Simulation summary

Compound & Symmetry & Case & Functional & Remark & Result \\
\hline
tetragonal Ca3W2N6 & I4/mmm & (101) surface, 11.4 Å film & r2SCAN & - & surface formation energy 1.05 J/m2 \\
cubic Ca3Cu4Ga4 & I-43m & - & PBEsol & without LO-TO splitting & highest-frequency Γ mode without LO–TO splitting 291 1/cm \\
ZrS2Br2 & - & neutral zirconium vacancy in a sheet, 30-atom cell & r2SCAN & - & E_vac − E_CBM 6.19 eV \\
monoclinic Ta3WMo & C2/m & (100) surface, 13.1 Å film & r2SCAN & - & average distance from each atom to its closest neighbor 2.686 Å; distance between the top and bottom atomic planes of the slab 11.58 Å; shortest interatomic distance 2.558 Å \\